Computed values

r²SCAN gives tetragonal Mn2PtGe (space group #123) a magnetic moment of 1.97 Bohr magnetons per atom.